Computed values

orthorhombic MoCo2B4 (Immm) was studied in r2SCAN + spin-orbit coupling + Boltzmann transport (remark: the same calculation in r2SCAN missed its lab check), where its electron mean free path at 295 K, as ρλ over the phonon-limited resistivity (along a) equals 12.8 nm, its electron mean free path at 295 K, as ρλ over the phonon-limited resistivity (along b) equals 12.7 nm, its electron mean free path at 295 K, as ρλ over the phonon-limited resistivity (along c) equals 14.9 nm, its current-weighted electron mean free path at 295 K (along a) equals 14.7 nm, its current-weighted electron mean free path at 295 K (along b) equals 14.1 nm and its current-weighted electron mean free path at 295 K (along c) equals 16.0 nm.